DFT results

Formula  Case  Theory  Remark  In 1s BE shift (initial state only) vs. mean In BE of the defect-free film [eV]  Defect-induced initial-state shift in the In 1s binding energy of the same atom [eV]
indium zinc oxide (amorphous, 2 In per 1 Zn)  In atom (bonded to 6 O; 3.21 Å from the defect) at interstitial H (charge -1; as H on metal; nearest metals In at 1.9 Å, In at 2.0 Å, Zn at 2.9 Å, In at 3.1 Å and In at 3.1 Å)  DFT (r2SCAN)  not checked against measurements; a learned potential made the glass; usually not the lowest form at this charge; without the cell's charged background, about 0.2 eV higher per unit of positive charge; with the core hole its sign may differ  0.08  0.01
indium zinc oxide (amorphous, 5 In per 1 Zn)  In atom (bonded to 6 O; to 5 O without the defect; 2.70 Å from the defect) at interstitial H (charge +1; as a hydroxyl; nearest metals Zn at 2.5 Å, Zn at 2.5 Å, In at 2.7 Å, In at 2.7 Å and In at 2.8 Å)  DFT (r2SCAN)  not checked against measurements; a learned potential made the glass; without the cell's charged background, about 0.2 eV higher per unit of positive charge; with the core hole its sign may differ  -0.28  -0.10
low-density amorphous InGaZnO4 (5.24 g/cm³)  In atom (bonded to 5 O; 2.53 Å from the defect) at an O vacancy with one H 3.9 Å away (charge -1; as H on metal; the missing O was bonded to 2 In and 1 Ga; the metals nearest to the vacant site are In at 1.6 Å, In at 2.0 Å, In at 2.9 Å, In at 3.5 Å and Ga at 3.5 Å)  DFT (r2SCAN)  not checked against measurements; a learned potential made the glass; metals trap two of the electrons, and in HSE06 such forms are almost never as stable as charge +1; without the cell's charged background, about 0.2 eV higher per unit of positive charge; with the core hole its sign may differ  -0.08  -0.01
amorphous In-Ga-Zn-O (In:Ga:Zn = 10:1:1)  In atom (bonded to 6 O; to 7 O without the defect; 2.39 Å from the defect) at an O vacancy (charge +2; the missing O was bonded to 2 In and 1 Ga; nearest metals Ga at 2.1 Å, In at 2.4 Å, In at 2.4 Å, Zn at 2.9 Å and In at 3.5 Å)  DFT (r2SCAN)  not checked against measurements; a learned potential made the glass; without the cell's charged background, about 0.2 eV higher per unit of positive charge; with the core hole its sign may differ  -0.46  -0.29
amorphous In-Ga oxide (In:Ga = 2:1)  In atom (bonded to 6 O; 3.82 Å from the defect) at interstitial H (charge -1; as a hydroxyl; nearest metals In at 2.6 Å, In at 2.6 Å, Ga at 2.8 Å, Ga at 2.9 Å and In at 2.9 Å)  DFT (r2SCAN)  not checked against measurements; a learned potential made the glass; it may ionize in a larger cell; metals trap two of the electrons, and in HSE06 such forms are almost never as stable as charge +1; includes a lasting rearrangement of the glass; without the cell's charged background, about 0.2 eV higher per unit of positive charge; with the core hole its sign may differ  -0.13  -0.18
indium gallium oxide (amorphous, 3 In per 1 Ga)  In atom (bonded to 5 O; 3.98 Å from the defect) at an O vacancy (charge +2; the missing O was bonded to 3 In and 1 Ga; nearest metals Ga at 2.0 Å, In at 2.3 Å, In at 2.7 Å, In at 2.8 Å and In at 3.1 Å)  DFT (r2SCAN)  not checked against measurements; a learned potential made the glass; without the cell's charged background, about 0.2 eV higher per unit of positive charge; with the core hole its sign may differ  0.09  0.17